Calculated properties

Formula, Space group, System, Method, Substitutional energy [eV]
Al1 Fe1 Mn1 V1, "F-43m, no. 216", "point defect Sn_Al, 1/8 substitution", SevenNet-0 (machine-learned potential), 1.3